[LAK on r2SCAN geometries] low-density a-InGaZnO4 (ρ = 5.24 g/cm³), Zn atom (bonded to 4 O; 3.63 Å from the defect) at an O vacancy (charge +2; the missing O was bonded to 2 Ga and 1 Zn; nearest metals Zn at 2.8 Å, Ga at 3.0 Å, Ga at 3.1 Å, Ga at 3.1 Å and Zn at 3.1 Å) (remark: such values missed their lab check; a learned potential made the glass; includes a lasting rearrangement of the glass): quadrupole coupling C_Q of ⁶⁷Zn = 24.5 MHz